DFT results

Within PET-OMat-S (machine-learned potential), monoclinic nickel iridium silicide Ni3IrSi4 [Pm] is found to have a modulus of rigidity (Hill average) of 74.02 GPa, a Young's modulus (Voigt–Reuss–Hill average) of 194.8 GPa and a VRH Poisson's ratio of 0.316. Within MACE-MPA-0 (machine-learned potential), orthorhombic copper silver oxide CuAgO [Cmme] is found to have a modulus of rigidity (Hill average) of 3.98 GPa, a Young's modulus (Voigt–Reuss–Hill average) of 11.73 GPa, a VRH Poisson's ratio of 0.472, a longitudinal sound speed in the polycrystalline material of 3.390 km/s, a speed of sound (shear waves, polycrystal) of 0.778 km/s and a Debye temperature from elastic wave velocities of 105.5 K. Within LDA, tetragonal ordered InSb0.5As0.25P0.25 [P-42m] (remark: doubtful) is found to have a modulus of rigidity (Hill average) of 23.05 GPa, a Young's modulus (Voigt–Reuss–Hill average) of 60.57 GPa, a VRH Poisson's ratio of 0.314, a Vickers hardness (empirical model) of 3.481 GPa, a longitudinal sound speed in the polycrystalline material of 3.888 km/s and a speed of sound (shear waves, polycrystal) of 2.025 km/s. AlGa3SbAs3 [R3m] was studied in MACE-MPA-0+D3(BJ) (machine-learned potential), where its modulus of rigidity (Hill average) equals 30.56 GPa, its Young's modulus (Voigt–Reuss–Hill average) equals 79.55 GPa, its highest zone-center phonon frequency of the computed cell equals 331.7 cm⁻¹, its ΔH_mix relative to Al4SbAs3 (P-43m) and Ga4SbAs3 (P-43m) equals -2.156 meV/atom, its VRH Poisson's ratio equals 0.301 and its Vickers hardness (empirical model) equals 4.615 GPa. Within PBE, In2Al3As4Sb [R3m] is found to have a modulus of rigidity (Hill average) of 30.58 GPa, a Young's modulus (Voigt–Reuss–Hill average) of 77.35 GPa, a C11 of 100.6 GPa, a C12 of 33.92 GPa and a C13 of 28.60 GPa. Within PBE, monoclinic titanium vanadium oxide Ti3VO8 [Cm] is found to have a modulus of rigidity (Hill average) of 57.77 GPa, a Young's modulus (Voigt–Reuss–Hill average) of 155.7 GPa, a highest spin magnetic moment among all atomic sites of 0.677 μB, a ΔH_mix relative to VO2 (C2/m) and TiO2 (C2/m) of 27.09 meV/atom, a VRH Poisson's ratio of 0.348 and a longitudinal sound speed in the polycrystalline material of 8.160 km/s. cubic cesium chloride [Pm-3m] was studied in PET-MAD-S 1.6 (machine-learned potential), where its modulus of rigidity (Hill average) equals 23.62 GPa, its Young's modulus (Voigt–Reuss–Hill average) equals 54.45 GPa, its C11 equals 57.74 GPa, its C12 equals 10.32 GPa, its C44 equals 23.56 GPa and its VRH Poisson's ratio equals 0.153. Measurements on it find a shear modulus of 10.1 GPa (298 K, Hill average of single-crystal elastic constants, ultrasonic), a Young's modulus of 25 GPa (cubic, polycrystal, 293 K), a C11 of 36.83 GPa (single crystal, 286 K), a C12 of 8.82 GPa (CsCl type, single crystal, 298 K, adiabatic), a C44 of 8.04 GPa (CsCl type, single crystal, 298 K) and a Poisson's ratio of 0.266 (298 K, adiabatic, Hill average of single-crystal elastic constants, ultrasonic). cubic ordered InP0.75Sb0.25 [P-43m] was studied in PET-MAD-S 1.6 (machine-learned potential), where its modulus of rigidity (Hill average) equals 26.36 GPa, its Young's modulus (Voigt–Reuss–Hill average) equals 68.76 GPa, its C11 equals 81.42 GPa, its C12 equals 47.01 GPa, its C44 equals 35.09 GPa and its VRH Poisson's ratio equals 0.304. Within PET-OMAD-S (machine-learned potential), cubic ordered InSb0.75P0.25 [P-43m] is found to have a modulus of rigidity (Hill average) of 19.65 GPa, a Young's modulus (Voigt–Reuss–Hill average) of 51.77 GPa, a highest zone-center phonon frequency of the computed cell of 277.1 cm⁻¹, a ΔH_mix relative to InP (F-43m) and InSb (F-43m) of 28.14 meV/atom, a VRH Poisson's ratio of 0.317 and a Vickers hardness (empirical model) of 2.967 GPa. Within PET-OMat-S (machine-learned potential), monoclinic Hf2Ta2NbCN4 [Cm] is found to have a modulus of rigidity (Hill average) of 116.7 GPa, a Young's modulus (Voigt–Reuss–Hill average) of 305.7 GPa, a highest zone-center phonon frequency of the computed cell of 661.9 cm⁻¹, a VRH Poisson's ratio of 0.310, a longitudinal sound speed in the polycrystalline material of 5.745 km/s and a speed of sound (shear waves, polycrystal) of 3.015 km/s. tetragonal intermetallic RhAuPb4 [I422] was studied in PET-OMAD-S (machine-learned potential), where its modulus of rigidity (Hill average) equals 19.23 GPa, its Young's modulus (Voigt–Reuss–Hill average) equals 53.09 GPa, its C11 equals 99.78 GPa, its C12 equals 61.28 GPa, its C13 equals 57.75 GPa and its C33 equals 114.1 GPa. Within PET-OMAD-S (machine-learned potential), rhombohedral zirconium carbide Zr3C2 [R-3c] is found to have a modulus of rigidity (Hill average) of 80.44 GPa, a Young's modulus (Voigt–Reuss–Hill average) of 207.2 GPa, a C11 of 266.9 GPa, a C12 of 128.0 GPa, a C13 of 93.42 GPa and a C33 of 300.4 GPa. rhombohedral Al7P2As2Sb3 [R3m] was studied in MACE-MPA-0 (machine-learned potential), where its modulus of rigidity (Hill average) equals 29.55 GPa, its Young's modulus (Voigt–Reuss–Hill average) equals 77.73 GPa, its C11 equals 113.7 GPa, its C12 equals 48.17 GPa, its C13 equals 46.04 GPa and its C33 equals 123.5 GPa. Within PET-OMAD-S (machine-learned potential), trigonal ordered Sn0.5Si0.5Pb [P3m1] is found to have a modulus of rigidity (Hill average) of 16.89 GPa, a Young's modulus (Voigt–Reuss–Hill average) of 44.16 GPa, a C11 of 60.21 GPa, a C12 of 29.93 GPa, a C13 of 21.64 GPa and a C33 of 77.80 GPa. tetragonal ordered Hf0.75Zr0.25SiSe [I4mm] was studied in PET-OMAD-S+D3(BJ) (machine-learned potential), where its modulus of rigidity (Hill average) equals 85.65 GPa, its Young's modulus (Voigt–Reuss–Hill average) equals 210.2 GPa, its highest zone-center phonon frequency of the computed cell equals 385.8 cm⁻¹, its ΔH_mix relative to ZrSiSe (P4/nmm) and HfSiSe (P4/nmm) equals 0.170 meV/atom, its VRH Poisson's ratio equals 0.227 and its longitudinal sound speed in the polycrystalline material equals 5.323 km/s. tetragonal intermetallic Ru2Fe2PdNi3 [P4mm] was studied in MACE-MPA-0 (machine-learned potential), where its modulus of rigidity (Hill average) equals 91.88 GPa, its Young's modulus (Voigt–Reuss–Hill average) equals 240.3 GPa, its C11 equals 323.4 GPa, its C12 equals 113.2 GPa, its C13 equals 175.5 GPa and its C33 equals 304.9 GPa. Within PBE, In5P4As [R3m] is found to have a modulus of rigidity (Hill average) of 29.59 GPa, a Young's modulus (Voigt–Reuss–Hill average) of 75.66 GPa, a C11 of 102.3 GPa and a C12 of 37.01 GPa. orthorhombic iron cobalt boride FeCoB [Ima2] was studied in PET-OMat-S (machine-learned potential), where its modulus of rigidity (Hill average) equals 122.2 GPa, its Young's modulus (Voigt–Reuss–Hill average) equals 313.9 GPa, its VRH Poisson's ratio equals 0.284, its longitudinal sound speed in the polycrystalline material equals 7.195 km/s, its speed of sound (shear waves, polycrystal) equals 3.949 km/s and its Debye temperature from elastic wave velocities equals 633.1 K. Within PET-MAD-S 1.6 (machine-learned potential), monoclinic Zn3STe2 [Cm] is found to have a modulus of rigidity (Hill average) of 26.14 GPa, a Young's modulus (Voigt–Reuss–Hill average) of 67.52 GPa, a VRH Poisson's ratio of 0.291, a longitudinal sound speed in the polycrystalline material of 4.099 km/s, a speed of sound (shear waves, polycrystal) of 2.224 km/s and a Debye temperature from elastic wave velocities of 251.6 K. Within PET-MAD-S 1.6+D3(BJ) (machine-learned potential), monoclinic Hf4PtS8Se2 [Cm] is found to have a modulus of rigidity (Hill average) of 21.55 GPa, a Young's modulus (Voigt–Reuss–Hill average) of 53.27 GPa and a VRH Poisson's ratio of 0.236. Within MACE-MPA-0 (machine-learned potential), CsRbLiInCl6 [F-43m] is found to have a modulus of rigidity (Hill average) of 8.00 GPa, a Young's modulus (Voigt–Reuss–Hill average) of 21.26 GPa, a highest zone-center phonon frequency of the computed cell of 272.8 cm⁻¹, a VRH Poisson's ratio of 0.329, a longitudinal sound speed in the polycrystalline material of 3.111 km/s and a speed of sound (shear waves, polycrystal) of 1.570 km/s. Within PBEsol, monoclinic ordered Sn1.5GeSi0.5N4 [Pm] is found to have a modulus of rigidity (Hill average) of 48.54 GPa, a Young's modulus (Voigt–Reuss–Hill average) of 130.7 GPa, a VRH Poisson's ratio of 0.346 and a Vickers hardness (empirical model) of 7.330 GPa. Within MACE-MPA-0 (machine-learned potential), rhombohedral CuAg3SO [R3m] is found to have a modulus of rigidity (Hill average) of 5.20 GPa, a Young's modulus (Voigt–Reuss–Hill average) of 15.17 GPa, a highest zone-center phonon frequency of the computed cell of 546.8 cm⁻¹, a ΔH_mix relative to Ag4SO (P-43m) and Cu4SO (P-43m) of -10.39 meV/atom, a VRH Poisson's ratio of 0.458 and a longitudinal sound speed in the polycrystalline material of 3.414 km/s. Within PET-OMat-S (machine-learned potential), InGa3N2As2 [Pm] is found to have a modulus of rigidity (Hill average) of 40.36 GPa, a Young's modulus (Voigt–Reuss–Hill average) of 104.4 GPa, a highest zone-center phonon frequency of the computed cell of 511.5 cm⁻¹, a ΔH_mix relative to In2NAs (Pmc21) and Ga2NAs (Pmc21) of 45.5 meV/atom, a VRH Poisson's ratio of 0.294 and a Vickers hardness (empirical model) of 6.094 GPa. monoclinic ordered Cd0.5Zn0.25Hg0.25S0.25Se0.75 [Pm] was studied in PBEsol, where its modulus of rigidity (Hill average) equals 17.30 GPa, its Young's modulus (Voigt–Reuss–Hill average) equals 47.07 GPa, its highest zone-center phonon frequency of the computed cell equals 291.4 cm⁻¹, its ΔH_mix relative to Cd2Hg2SSe3 (Pm) and Cd2Zn2SSe3 (Pm) equals -3.481 meV/atom, its VRH Poisson's ratio equals 0.361 and its longitudinal sound speed in the polycrystalline material equals 3.615 km/s. Ba2SnGe5 [Amm2] was studied in PET-OMAD-S (machine-learned potential), where its modulus of rigidity (Hill average) equals 20.16 GPa, its Young's modulus (Voigt–Reuss–Hill average) equals 51.06 GPa, its highest zone-center phonon frequency of the computed cell equals 195.3 cm⁻¹, its ΔH_mix relative to BaSn3 (P63/mmc) and BaGe3 (P63/mmc) equals 21.12 meV/atom, its VRH Poisson's ratio equals 0.266 and its longitudinal sound speed in the polycrystalline material equals 3.221 km/s. trigonal intermetallic IrCo2Ni [P3m1] was studied in PET-OMat-S (machine-learned potential), where its modulus of rigidity (Hill average) equals 104.0 GPa, its Young's modulus (Voigt–Reuss–Hill average) equals 269.0 GPa, its C11 equals 386.9 GPa, its C12 equals 153.8 GPa, its C13 equals 127.7 GPa and its C33 equals 368.4 GPa. trigonal SnGe7Si4 [P3m1] was studied in PET-MAD-S 1.6 (machine-learned potential), where its modulus of rigidity (Hill average) equals 41.24 GPa, its Young's modulus (Voigt–Reuss–Hill average) equals 102.8 GPa, its C11 equals 125.5 GPa, its C12 equals 44.51 GPa, its C13 equals 28.39 GPa and its C33 equals 155.5 GPa. Within MACE-MPA-0 (machine-learned potential), Y2TaNbO8 [P2] is found to have a modulus of rigidity (Hill average) of 61.53 GPa, a Young's modulus (Voigt–Reuss–Hill average) of 160.7 GPa, a highest zone-center phonon frequency of the computed cell of 766.3 cm⁻¹, a ΔH_mix relative to YNbO4 (P2/c) and YTaO4 (P2/c) of 0.511 meV/atom, a VRH Poisson's ratio of 0.306 and a longitudinal sound speed in the polycrystalline material of 5.904 km/s. orthorhombic potassium yttrium cadmium arsenide KYCdAs2 [Cmc21] was studied in PET-MAD-S 1.6 (machine-learned potential), where its modulus of rigidity (Hill average) equals 24.37 GPa, its Young's modulus (Voigt–Reuss–Hill average) equals 62.43 GPa and its highest zone-center phonon frequency of the computed cell equals 215.9 cm⁻¹. Within MACE-MPA-0 (machine-learned potential), tetragonal intermetallic Na2SnBi5 [I4/mmm] is found to have a modulus of rigidity (Hill average) of 12.52 GPa, a Young's modulus (Voigt–Reuss–Hill average) of 33.90 GPa, a highest zone-center phonon frequency of the computed cell of 131.3 cm⁻¹, a VRH Poisson's ratio of 0.354, a longitudinal sound speed in the polycrystalline material of 2.580 km/s and a speed of sound (shear waves, polycrystal) of 1.225 km/s. Within PBEsol, orthorhombic ordered Ga0.6Al0.4As0.2Sb0.8 [Imm2] is found to have a modulus of rigidity (Hill average) of 31.77 GPa and a Young's modulus (Voigt–Reuss–Hill average) of 80.05 GPa.